Within HSE06, YGeSi in Cmcm is found to have a mean atomic volume of 21 Å³/atom. AgH4C2N3S2 in P21/c was studied in GW (G0W0 from PBEsol), where its calculated band gap equals 3.9 eV. ordered Sn0.5Ge0.5S0.5Se1.5 in P3m1, No. 156 ((0001) plane strained biaxially by +1.6%) was studied in SevenNet-0+D3(BJ) (machine-learned potential), where its total energy per atom referenced to zero strain equals 3.963 meV/atom and its avg. in-plane stress (+ = tension) equals 1.674 GPa. Within GGA-PBEsol, Ba2PtPdPb4 in Amm2 is found to have a mean atomic volume of 28 Å³/atom. ordered Ga0.125Al0.875As in Pmm2, No. 25 was studied in GFN1-xTB (tight binding), where its mean atomic volume equals 22 Å³/atom. Within HSE03, InZn2Sc3 in P4/mmm, No. 123 is found to have a calculated band gap of 0.0 eV. Within HSE06, IrCa2O4 in Cmce, No. 64 (8 GPa) is found to have a calculated band gap of 0.0 eV. Within LDA, Y2Sc2BiTe3 in Cmmm is found to have a DOS near EF (about ±0.2 eV) of 0.631 states/eV per atom.